Ga3Al2NP4 in R3m, S substituting for P (site 3 of 4), 6.25% S
functional: HSE03
calculated HOMO-LUMO energy gap ΔE$_{HL}$: 0.000 eV